Computed values

At the HSE06 level, a S substitutional on O in monoclinic HfO2 in No. 14 (on the O site with 3 Hf neighbours at a mean 2.08 Å, net spin 1 μB at charge +1 and 0 μB at charge 0) (remark: it has rearranged away from the named sites; one charge is never the lowest (negative U); such barriers missed their lab check, and real ones can be far lower) shows a classical thermal barrier for electron capture from the 1D configuration-coordinate model, starting charge state +1 of 1.12 eV and a non-radiative electron-capture barrier by Marcus theory, starting from charge state +1 of 1.72 eV.

At the HSE06 level, interstitial N in β-Ga2O3 in C2/m (net spin 1 μB at charge +2 and 2 μB at charge +1, in a metastable form at charge +2) (remark: the host also self-traps holes; such barriers missed their lab check, and real ones can be far lower) shows a classical barrier for hole capture at charge state +1 (configuration-coordinate diagram) of 0.01 eV and a Marcus activation energy for hole capture by the defect in charge state +1 of 0.01 eV.

At the r²SCAN level, interstitial Fe in 4H-SiC (net spin 2 μB at charge 0 and 1 μB at charge -1) (remark: from an extrapolated curve; such barriers missed their lab check, and real ones can be far lower) shows a classical thermal barrier for electron capture from the 1D configuration-coordinate model, starting charge state 0 of 0.03 eV and a classical barrier for hole capture at charge state -1 (configuration-coordinate diagram) of 2.48 eV.

According to HISS, Rh on Al's site in α-Al2O3 in R-3c (net spin 0 μB at charge 0 and 1 μB at charge -1) (remark: the carrier changes its orbital on the way; from an extrapolated curve; such barriers missed their lab check, and real ones can be far lower) has a classical thermal barrier for electron capture from the 1D configuration-coordinate model, starting charge state 0 of 0.58 eV.

At the HISS level, interstitial H complexed with interstitial O in alpha-quartz SiO2 in No. 154 (net spin 1 μB at charge 0 and 0 μB at charge -1, in a metastable form at charge -1) (remark: from an extrapolated curve; such barriers missed their lab check, and real ones can be far lower) shows a classical barrier for hole capture at charge state -1 (configuration-coordinate diagram) of 0.66 eV.

At the r²SCAN level, a Re substitutional on Si in beta-Si3N4 (net spin 0 μB at charge -1 and 1 μB at charge -2, in a metastable form at charge -2) (remark: one charge is never the lowest (negative U); the carrier changes its orbital on the way; from an extrapolated curve; such barriers missed their lab check, and real ones can be far lower) shows a classical thermal barrier for electron capture from the 1D configuration-coordinate model, starting charge state -1 of 0.01 eV.

According to DD-r2SCAN, a Mn substitutional on Ga complexed with a vacant Ga site in α-GaN (net spin 3 μB at charge -2 and 4 μB at charge -3) (remark: from an extrapolated curve; such barriers missed their lab check, and real ones can be far lower) has a classical barrier for hole capture at charge state -3 (configuration-coordinate diagram) of 1.81 eV.

At the DD-r2SCAN level, Fe at a substitutional site in diamond cubic Si in No. 227 (net spin 4 μB at charge 0 and 5 μB at charge -1) (remark: the spin is unsure; from an extrapolated curve; such barriers missed their lab check, and real ones can be far lower) shows a classical barrier for hole capture at charge state -1 (configuration-coordinate diagram) of 0.48 eV.

At the r²SCAN level, a Hf substitutional on In complexed with a vacant O site in InGaZnO4 in No. 10 (with its cations ordered, on the In site with 6 O neighbours at a mean 2.19 Å and the O site with 3 In + 1 Zn neighbours at a mean 2.12 Å, net spin 1 μB at charge +2 and 0 μB at charge +1, in a metastable form at charge +2) (remark: one charge is never the lowest (negative U); the pair isn't bound at some charges; one vibration describes it poorly; such barriers missed their lab check, and real ones can be far lower) shows a classical thermal barrier for electron capture from the 1D configuration-coordinate model, starting charge state +2 of 0.05 eV.

According to HSE06, a vacant O site in Si2N2O in No. 36 (net spin 1 μB at charge +1 and 0 μB at charge 0) (remark: one charge is never the lowest (negative U); such barriers missed their lab check, and real ones can be far lower) has a classical barrier for hole capture at charge state 0 (configuration-coordinate diagram) of 0.03 eV and a Marcus activation energy for hole capture by the defect in charge state 0 of 0.05 eV.

According to HSE06, a vacancy of O in hexagonal La2O3 in P-3m1 (on the O site with 6 La neighbours at a mean 2.73 Å, net spin 0 μB at charge +2 and 1 μB at charge +1, in a metastable form at charge +2) (remark: from an extrapolated curve; such barriers missed their lab check, and real ones can be far lower) has a classical thermal barrier for electron capture from the 1D configuration-coordinate model, starting charge state +2 of 0.27 eV.

At the HISS level, a Te substitutional on O in monoclinic ZrO2 (on the O site with 4 Zr neighbours at a mean 2.21 Å, net spin 0 μB at charge +4 and 1 μB at charge +3) (remark: it has rearranged away from the named sites; one charge is never the lowest (negative U); an unsure charge correction; the host also self-traps holes; such barriers missed their lab check, and real ones can be far lower) shows a classical barrier for hole capture at charge state +3 (configuration-coordinate diagram) of 0.72 eV and a Marcus activation energy for hole capture by the defect in charge state +3 of 0.73 eV.

According to HISS, F at a substitutional site in C in No. 227 (net spin 2 μB at charge -1 and 1 μB at charge -2) (remark: from an extrapolated curve; such barriers missed their lab check, and real ones can be far lower) has a classical thermal barrier for electron capture from the 1D configuration-coordinate model, starting charge state -1 of 0.06 eV.

At the HISS level, a vacancy of Ge next to interstitial H in diamond-cubic Ge in Fd-3m (net spin 1 μB at charge -2 and 0 μB at charge -3) (remark: the carrier changes its orbital on the way; such barriers missed their lab check, and real ones can be far lower) shows a classical thermal barrier for electron capture from the 1D configuration-coordinate model, starting charge state -2 of 0.01 eV, a non-radiative electron-capture barrier by Marcus theory, starting from charge state -2 of 0.02 eV and a Marcus activation energy for hole capture by the defect in charge state -3 of 0.81 eV.

At the r²SCAN level, Mo on In's site in bixbyite In2O3 in Ia-3 (on the In site with 6 O neighbours at a mean 2.19 Å, net spin 0 μB at charge +3 and 1 μB at charge +2) (remark: the host also self-traps holes; such barriers missed their lab check, and real ones can be far lower) shows a classical barrier for hole capture at charge state +2 (configuration-coordinate diagram) of 0.04 eV.